DFT results

Within r2SCAN, Cl$_{\mathrm{O}}$ (site 1 of 2) in HfZrSi$_{2}$O$_{8}$ [I$\bar{4}$] (1 of 16 replaced) is found to have a cell spin magnetic moment of 1 μB and a largest local spin magnetic moment μ$_{spin}$ of 0.612 μB. The (110) surface of HfZrO4 [I41/a] (3.6 Å film) was studied in HSE06@PBE, where its CBM depth below vacuum equals 1.70 eV. Within revPBE, NbW$_{2}$Mo(010) surface [Cmm2] (t$_{film}$ = 9.0 Å) (remark: doubtful: it includes the strain energy of another functional's geometry) is found to have an E$_{surf}$ of 2.84 J/m2. Within PBEsol, laurionite-type HPbOBr(100) surface (t$_{film}$ = 7.3 Å) is found to have an ionisation energy of 6.51 eV. Within PET-OMat-S (machine-learned potential), Sr$_{2}$PdPt$_{3}$ [R$\bar{3}$m] is found to have an isotropic shear modulus μ (Hill approximation) of 43.93 GPa, an E$_{VRH}$ of 115.5 GPa, a maximum zone-centre phonon frequency ω$_{max}$ of the modelled cell of 189.6 cm-1, an excess enthalpy over a mechanical mixture of Fd$\bar{3}$m SrPt$_{2}$ and Fd$\bar{3}$m SrPd$_{2}$ of -3.399 meV atom⁻¹, a VRH Poisson's ratio of 0.315 and a polycrystalline longitudinal sound velocity of 3.721 km s⁻¹. Within EAM (force field), Al$_{4}$Ni$_{3}$Ag [R$\bar{3}$m] (remark: doubtful: it relaxed to a cell whose proportions differ from the given one's by over 8%) is found to have an isotropic shear modulus μ (Hill approximation) of 38.38 GPa, an E$_{VRH}$ of 103.0 GPa, a C$_{11}$ of 166.5 GPa, a C$_{12}$ of 81.92 GPa, a C$_{13}$ of 74.24 GPa and a C$_{33}$ of 185.5 GPa. Within LDA, a two-dimensional crystal of NbWS$_{2}$Se$_{2}$ [Cm] (1 ML) is found to have a density of electronic states g(E) within roughly 0.2 eV on either side of the Fermi level of 0.537 states/eV per atom. wurtzite ZnS(11$\bar{2}$0) surface (t$_{film}$ = 3.8 Å) was studied in PBE, where its ionisation energy equals 6.31 eV. When ZnS (phase not stated) is measured, the ionisation energy is 7.5 eV. Within PBEsol, the (100) surface of TiWO4 [I-4m2] (3.9 Å film) is found to have a density of electronic states g(E) within roughly 0.2 eV on either side of the Fermi level of 0.477 states/eV per atom. fcc In(311) surface (t$_{film}$ = 10.1 Å) was studied in LDA (remark: doubtful: it includes the strain energy of another functional's geometry), where its E$_{surf}$ equals 0.53 J/m2. As measured, In (phase not stated) has a mean surface energy of 0.674 J/m² (high temperature, printed temperature unit doubtful). Cu2Ga2Se3S [I4/mmm] was studied in SevenNet-0 (machine-learned potential), where its θ$_{D}$ from the mean sound velocity equals 313.9 K. Within CHGNet 0.3.0 (machine-learned potential), zinc-blende GaP(110) surface (t$_{film}$ = 11.7 Å) is found to have an E$_{surf}$ of 0.41 J/m2. In the lab, it shows a surface energy of 1.5 J/m² (single crystal, (110) face, indentation bend fracture). N$_{\mathrm{O}}$ (site 2 of 9) in La$_{5}$LuO$_{9}$ [Cm] (x_N = 11.1%) was studied in PBEsol, where its a equals 13.63 angstrom, its unit-cell edge length b equals 3.839 angstrom, its lattice parameter c equals 9.064 angstrom, its ⟨d⟩ from the doped site to its 4 NNs equals 2.456 angstrom and its relative variation of the volume per atom equals 0.523 %. Within PET-OMAD-S (machine-learned potential), SnGe$_{5}$ [Imm2] is found to have an average volume per atom of 24.6 A^3/atom. K$_{3}$NbSe$_{4}$ [R3c] was studied in PBEsol, where its CBM effective mass equals 1.03 m0. Within PBE, v$_{\mathrm{Ta}}^{0}$ in Ta$_{2}$Si [I4/mcm] (supercell of 24 atoms, under tantalum-rich conditions) is found to have a formation energy E$_{f}$ of 2.98 eV.